Calculated properties

When Pt31RhS32 (Immm) is calculated with r²SCAN, the formation energy from the elements is -0.54 eV atom⁻¹.

When a (001) slab of B4 Nb2 Ta1 (Immm, #71) is calculated with r²SCAN (remark: on (001), with the saddle 0.81 eV below the gas), the r²SCAN barrier height E_b for dissociative chemisorption of gaseous H2O is 0.00 eV.

When Be1 O4 Zn3 (I-42m, #121) is calculated with r²SCAN+rVV10, the E_surf of the energetically most favourable (001) termination is 2.083 J/m2.

We ran r²SCAN on Cr3 Fe1 O8 Zn2 (R-3m, #166) and found that its calculated smallest direct gap is 1.24 eV.

When the V_Cr^× defect in Cr8 Rh1 (I4/mmm, #139) (Cr-rich) is calculated with r²SCAN, the ΔE_f is 1.89 eV.

We ran r²SCAN on Ca1 Cs1 Fe4 P4 (P4/mmm, #123) and found that its G-modulus is 44 GPa and its elastic modulus (E) is 104 GPa.

When Mg7Ga (P-6m2) is calculated with r²SCAN, the minimum swap energy ΔE_swap over pairs of unlike atoms is -0.19 eV.

When a (110) slab of Ca1 Ga3 Ir1 (Pm-3m, #221) is calculated with r²SCAN, the surface energy σ is 1.13 J/m2.

We ran r²SCAN on a (001) slab of Hg1 Mg3 Te16 Zn12 (I-4m2, #119) and found that its surface energy σ is 0.40 J/m2.

We ran HSE06+D3 on Bi1 S1 Sb1 Te2 (R3m, #160) and found that its calculated energy gap is 0.38 eV.

We ran HSE06 with spin-orbit coupling where it matters, over all directions on Y4O4S3 (Amm2) and found that its effective mass of electrons is 0.40 m_e.

When Mo1 N1 Zr1 (P4/nmm, #129) (wavelength: 633, thickness: 10) is calculated with r²SCAN, the CIELAB b* is -7, the chroma C* is 7, the solar absorptance α_s (flat surface) is 48 %, the luminous transmittance in daylight (10 nm film) is 32 %, the hyperbolic window width ΔE is 0.00 eV and the polarization-dependent reflectance difference (633 nm) is 6 points.

We ran r²SCAN+rVV10 on Cs1 F3 O1 V1 (Pbam, #55) and found that its D_calc is 4.28 g/cm^3, its energy relative to the most stable decomposition products is 10 meV per atom and its E_coh per atom is 5.00 eV atom⁻¹.

We ran PBEsol on Ge16 Ni47 V1 (I4/mmm, #139) and found that its G-modulus is 97 GPa and its elastic modulus (E) is 253 GPa.

When SnHPO4 (P21/c) is calculated with HSE06, the calculated smallest direct gap is 4.45 eV.

We ran r²SCAN on the (210) surface of HfAl (Pnma) and found that its workfunction is 4.23 eV.

We ran HSE06 on Nb8 O14 Sr1 (Pbam, #55) and found that its calculated energy gap is 0.93 eV.

We ran r²SCAN on a (130) slab of Al2 Mg5 Sr1 (Immm, #71) and found that its surface energy σ is 0.80 J/m2.

We ran G0W0 with spin-orbit coupling on As4 Mg1 Sn2 Zn1 (I-4, #82) and found that its calculated energy gap is 0.95 eV.

We ran r²SCAN on Ge1 In4 Sb2 Te1 (I-42m, #121) and found that its D_calc is 5.51 g/cm^3, its energy relative to the most stable decomposition products is -1 meV per atom and its E_coh per atom is 2.85 eV atom⁻¹.

We ran r²SCAN on O9 Si3 Y2 (P6_3/mcm, #193) and found that its K_0 is 138 GPa.

We ran r²SCAN on Hg1 Ni3 O6 (C2/m, #12) (remark: the magnetic order is undecided) and found that its net magnetic moment μ is 0.00 μB per atom.

We ran r²SCAN+rVV10 on Cu1 In1 S4 Sn1 (P4_322, #95) and found that its volume per atom is 20.5 Å³ per atom.

When a (010) slab of Co3 Pb1 Sn5 (C2/m, #12) is calculated with r²SCAN, the workfunction is 4.35 eV.